DFT results

Within rev-vdW-DF2, the reaction Cu(CF3C(O)CC(CF3)O)(vtms)* → Cu(vtms)* + CF3C(O)CC(CF3)O* on Al/Cu-terminated θ-CuAl2(101) (vtms: vinyltrimethylsilane, SiC5H12) (remark: this method puts whole depositions too far uphill; a bond is so stretched that an adsorbate may be little more than its pieces) is found to have a reaction energy (each species adsorbed separately) of -0.70 eV.